First-principles data

Formula  Case  Functional  Remark  Domain-wall motion barrier without the defect, for the same wall area [eV]
Sc_Al–O_N pair at the 180° (10-10) domain wall in wurtzite AlN  zigzag IDB* wall, defect with q = +1 at (0.333, 0.667, 0) + (0.667, 0.333, 0) (non-polar parent cell, fractional), A_wall = 93 Å² per defect, flat-wall switching path  r²SCAN on r²SCAN+rVV10 geometries  not checked against measurements  3.110
Ce impurity replacing Hf at the 180° DW on (100) in the polar o-phase (Pca2_1) of HfO2  tetragonal mode preserved across the wall, polar layers in registry, charge state 0, defect at (0, 0, 0) in the nonpolar parent cell, one defect per 51 Å² of wall, wall motion with O remaining inside its cation tetrahedron  HSE06 on r²SCAN+rVV10 geometries  not checked against measurements; depends on the cell's width  0.337
Y in place of Hf paired with a vacancy of O at the 180° domain wall on (010) in polar orthorhombic (Pca21) HfO2  with the tetragonal pattern kept and the polar layers in register, charge +1, defect at (0, 0, 0) and (0.25, -0.25, -0.25) of the non-polar parent's cell, 3-fold O site, one defect per 53 Å² of wall, wall moving with oxygen staying in its cation tetrahedron  LDA on r²SCAN+rVV10 geometries  not checked against measurements  0.191
tetragonal PbTiO3, 180° DW, (100) wall plane, V_Pb at the wall  SrTiO3-clamped a and b axes, net charge -2 on the defect, crystal coordinates (0, 0, 0) in the non-polar parent cell, defect density on the wall 1 per 65 Å², wall moving as a whole flat front  PBEsol on r²SCAN+rVV10 geometries  not checked against measurements  0.317
Bi in place of Pb at the 180° domain wall on (100) in tetragonal PbTiO3  with a and b clamped to SrTiO3, charge +1, defect at (0, 0, 0) of the non-polar parent's cell, one defect per 65 Å² of wall, wall moving held flat  PBEsol on r²SCAN+rVV10 geometries  not checked against measurements  0.317
F in place of O at the 180° domain wall on (100) in tetragonal PbTiO3  with a and b clamped to SrTiO3, charge +1, defect at (0.5, 0.5, 0) of the non-polar parent's cell, one defect per 65 Å² of wall, wall moving held flat  r²SCAN on r²SCAN+rVV10 geometries  not checked against measurements  0.331
O dopant on the N sublattice at the (21-30)-plane 180° domain wall in wurtzite AlN  wall: IDB*, kink spacing: 2½ cells, step: motion of these kinks, biaxial strain normal to polar axis: +4%, defect charge: +1, wall area per defect: 83 Å²  r²SCAN on r²SCAN+rVV10 geometries  not checked against measurements  0.678
Sc in place of Al paired with a vacancy of N at the 180° domain wall on (10-10) in wurtzite AlN  the zigzag inversion boundary IDB*, charge +1, defect at (0.333, 0.667, 0) and (-0.333, 0.333, 0) of the non-polar parent's cell, one defect per 93 Å² of wall, wall moving held flat  LDA on r²SCAN+rVV10 geometries  not checked against measurements  2.976
Nb on the Ti site at the 180° ferroelectric domain wall on the (100) plane in tetragonal BaTiO3  SrTiO3-clamped a and b axes, net charge +1 on the defect, crystal coordinates (0.5, 0.5, 0.5) in the non-polar parent cell, defect density on the wall 1 per 65 Å², wall moving as a whole flat front  LDA on r²SCAN+rVV10 geometries  not checked against measurements; may not be converged with the cell's length  0.350
polar orthorhombic Pca2₁ ZrO2 with La on an Zr site paired with a vacant O site at the 180° domain wall on (010)  no sign change of the tetragonal X2⁻ mode, polar layers in register, net charge +1, defect at fractional positions (0, 0, 0) and (0.25, -0.25, 0.25) of the nonpolar parent, O site with CN = 3, wall area 54 Å² per defect, wall migration by the shift-inside path (O stays in its cation tetrahedron)  HSE06 on r²SCAN+rVV10 geometries  not checked against measurements  0.041
N impurity replacing O at the 180° DW on (100) in the polar o-phase (Pca2_1) of ZrO2  with the tetragonal pattern reversed and the polar layers in register, charge -1, defect at (0.25, 0.75, 0.25) of the non-polar parent's cell, 3-fold O site, one defect per 51 Å² of wall, wall moving with oxygen crossing the cation plane  PBEsol on r²SCAN+rVV10 geometries  not checked against measurements  0.086
a vacancy of Al at the 180° domain wall on (10-10) in wurtzite AlN  the zigzag inversion boundary IDB*, charge -3, one defect per 93 Å² of wall, wall moving held flat  r²SCAN on r²SCAN+rVV10 geometries  not checked against measurements  3.110
La impurity replacing Hf at the 180° DW on (010) in the polar o-phase (Pca2_1) of HfO2  tetragonal mode preserved across the wall, polar layers in registry, charge state -1, defect at (0, 0, 0) in the nonpolar parent cell, one defect per 53 Å² of wall, wall motion with O remaining inside its cation tetrahedron  PBEsol on r²SCAN+rVV10 geometries  not checked against measurements  0.234
substitutional Sn atom occupying the Nb site at the (11-20) wall between 180° domains in R3c LiNbO3  Y wall, defect charge -1 e, site (0.5, 0.5, 0.5) of the paraelectric rhombohedral parent cell, A_wall = 82 Å² per defect  r²SCAN+rVV10  not checked against measurements  0.212
Ge in place of Al at the 180° domain wall on (10-10) in wurtzite AlN  the zigzag inversion boundary IDB*, charge +1, one defect per 93 Å² of wall, wall moving held flat  r²SCAN+rVV10  not checked against measurements  3.109
(21-30) 180° domain wall decorated with a zinc vacancy in wurtzite ZnO  IDB*, kink density 1 per 2.5 cells, wall displacement via kink migration, charge -2, wall coverage one defect per 89 Å²  r²SCAN on r²SCAN+rVV10 geometries  not checked against measurements  0.486